First-principles data

compound & functional & calculated direct gap E$_{g}$^dir [eV] \\
\hline
alpha-KHF$_{2}$ & HSE06 & 9.53 \\